| Crystal | Symmetry | Method | Permittivity at 633 nm (ε1) | Permittivity at 633 nm (ε2) |
|---|---|---|---|---|
| Hf3Ni2Au3 | P-62m, No. 189 | r2SCAN meta-GGA | -0.25 | 13 |
| ZrRu2RhB | P4/mmm, No. 123 | r2SCAN meta-GGA | 17 | 17 |
| Zr2Ni3AgAl2 | P3m1 | r2SCAN meta-GGA | 12 | 16 |
| CaYS2 | P4/mmm, No. 123 | r2SCAN meta-GGA | -1.6 | 1.2 |
| Sc8As3P3S | R-3m, No. 166 | r2SCAN meta-GGA | 6.9 | 11 |
| La8Au2Zn | C2/m, No. 12 | r2SCAN meta-GGA | -12 | 23 |
| YRuPd2B | P4/mmm | r2SCAN meta-GGA | 10 | 23 |
| HoPtSi | Pnma, No. 62 | r2SCAN meta-GGA | 2.0 | 14 |
| L12 ScAl3 | Pm-3m | r2SCAN meta-GGA | 11 | 35 |
| Y6Bi3SbSe2 | C2/m, No. 12 | r2SCAN+rVV10 | 9.1 | 8.7 |
| Hf2ZrS | Cmcm, No. 63 | r2SCAN meta-GGA | -1.0 | 23 |
| CaMg4In2 | P4_2/mnm, No. 136 | r2SCAN meta-GGA | -12 | 22 |
| Ba3Pd4Ga4 | I-43m, No. 217 | r2SCAN meta-GGA | -4.1 | 9.6 |
| Y2CuAu3 | P4mm, No. 99 | r2SCAN meta-GGA | -1.8 | 21 |
| TiCo4Si2 | P4_2/mnm, No. 136 | r2SCAN meta-GGA | 0.42 | 28 |
| Sc6NS5 | C2/m | r2SCAN meta-GGA | -3.7 | 4.8 |